r2SCAN+rVV10 gives an AuSn₄(010)/NdCd(111) junction a work of separation (WoS) of 2.12 J/m², a shortest film–substrate distance of 2.82 Å and a ΔΦ (AuSn₄ relative to NdCd) of 1.73 eV.
r2SCAN+rVV10 predicts that a MgB₂(10-11)/hexagonal BN(0001) junction (remark: this method failed a lab check: work of separation) has a work of separation (WoS) of 0.40 J/m².
r2SCAN+rVV10 predicts that I4/mcm Zr2Ni(101) on P63mc AlN(10-10) (remark: this method failed a lab check: work of separation) has a work of separation (WoS) of 2.99 J/m².
r2SCAN+rVV10 predicts that a cubic ZrO₂(111)/Ba₂Bi₂O₅(100) junction has a work of separation (WoS) of 1.02 J/m², a shortest film–substrate distance of 2.00 Å and an interface dipole of 1.35 eV.